{"compound": "hexagonal tantalum niobium nitride TaNb₂N₃", "space_group": "P-6m2", "system": "temperature: 300", "method": "scattering in proportion to the density of states in r2SCAN with spin-orbit coupling", "thermoelectric power of the undoped compound at 300 K, with relaxation time inversely proportional to the density of states [uV/K]": -31}